We ran r2SCAN on r2SCAN+rVV10 geometries on a C atom (in CO; bonded to O, and to 3 W of the surface) of the adsorbed product of the step W(CO)6 → W(CO)5* + CO* on clean W(110) (coverage 0.88 per nm²) (remark: the product may have lower forms) and found that its C Bader charge (ground state) is 0.05 e, its net Bader charge of the core-ionized carbon atom, core-hole charge included is -0.55 e and its Bader electrons gained by the adsorbate upon core-hole creation (overestimates the charge transfer) is 1.10.